Simulation summary

compound, symmetry, case, functional, surface formation energy [J m⁻²]
LaMg₂NbN₄ (010) surface, Pmn2₁, "top layer Mg₂N₂, then N", DFT-r2SCAN, 1.08
ZrSe₃ (101̄) surface, P2₁/m, "top layer Se, then 2 Se", r²SCAN+rVV10, 0.36
orthorhombic CrVO4, Cmcm, "(010) surface, ending in half a plane of Cr over 2 O", r²SCAN+U, 1.13
α-TiAu (100) surface, -, "top layer half a layer of TiAu, then TiAu", DFT-r2SCAN, 2.04
ZnBeSe₂ (010) surface, Cm, "top layer ZnBeSe₂, then ZnBeSe₂", DFT-r2SCAN, 0.45
Ca₂PtZn₆ (0001) surface, P3̄m1, "top layer 3 Zn, then Ca", DFT-r2SCAN, 1.04
KClO3, Pnma, "(100) surface, ending in O over Cl", DFT-r2SCAN, 0.12
Sr₃Te₂S (101̄0) surface, P3̄m1, "top layer Sr (out of SrTe), then Te (out of SrTe) and SrS", r²SCAN+rVV10, 0.89